Crystal & Space group & System & Functional & Remark & Result \\
\hline
(001)-oriented face-centered cubic palladium surface & - & 3.9-Å-thick slab & PBEsol & - & density of states within about 0.2 eV of the Fermi level 2.075 states/eV per atom \\
monoclinic ordered In$_{0.2}$Ga$_{0.8}$Sb & No. 8 & Al$_{\mathrm{Ga}}$ (site 2 of 4), sublattice concentration 1/12 & PBE0 & - & computed widest gap near the Fermi level 1.398 eV; computed gap between filled and empty levels 1.398 eV \\
monoclinic ordered GaP$_{0.8}$As$_{0.2}$ & No. 8 & - & SevenNet-l3i5 (machine-learned potential) & - & volume 21 Å³ per atom \\
Bi2SSeTe & R3m & sheet, 1 layer & PBE+D3(BJ) & - & computed smallest direct gap 1.142 eV \\
monoclinic ordered AlW$_{0.5}$Mo$_{1.5}$ & No. 10 & - & revTPSS & doubtful: it includes the strain energy of another functional's geometry & energy of mixing from WMo and AlMo in the P2/m structure 19.92 meV/atom \\
tetragonal Hf$_2$RuNi & No. 123 & - & PBEsol & - & density of states within about 0.2 eV of the Fermi level 0.698 states/eV per atom; mean Fermi velocity 4.092 10⁵ m/s; shear modulus (Hill average) 68.60 GPa; Young's modulus (Hill average) 182.7 GPa; elastic constant C11 302.1 GPa; elastic constant C12 121.7 GPa \\
RuNiAl2 & - & (110) film, about 10 Å thick & LDA & - & density of states within about 0.2 eV of the Fermi level 0.554 states/eV per atom \\
tetragonal NbMoV$_8$Si$_6$ & No. 121 & - & PET-MAD-S 1.6 (machine-learned potential) & - & transverse speed of sound in a polycrystal 4.369 km/s; elastic Debye temperature 607.0 K \\
chalcopyrite zinc tin antimonide & - & - & PBEsol & - & volume 31 Å³ per atom \\
trigonal hafnium(IV) telluride & No. 164 & atomically thin sheet, N = 4 layers & PBE+D3(BJ) & - & work function 4.8 eV \\
cubic ordered AlSb$_{0.75}$As$_{0.25}$ & No. 215 & Ge$_{\mathrm{Sb}}$, sublattice concentration 1/12 & PBEsol & - & lattice constant a 6.019 Å; mean distance from the doped site to its 4 nearest neighbours 2.462 Å; change in volume per atom -1.388 % \\
SnGeO4 & P-421m & (100) surface, 9.2 Å film & PBE+D3(BJ) & - & electron affinity 6.2 eV \\
(010)-oriented monoclinic SnGe$_2$Te$_3$ surface & No. 8 & 8.6-Å-thick slab & r²SCAN & - & computed smallest direct gap 0.799 eV \\
orthorhombic Ag$_2$CuAl$_2$ & No. 71 & - & PET-MAD-S 1.6 (machine-learned potential) & - & lowest optical phonon at the zone centre (negative if imaginary) 68.28 cm⁻¹ \\
Ni2GeSi & P21 & (100) surface, 13.8 Å film & PBEsol & - & mean distance to the nearest neighbour 2.339 Å; distance between the film's outermost nuclei 12.61 Å; shortest distance between two atoms 2.241 Å \\
(11-20)-oriented hexagonal vanadium(III) nitride surface & No. 186 & 8.9-Å-thick slab & PBE & - & density of states within about 0.2 eV of the Fermi level 0.797 states/eV per atom \\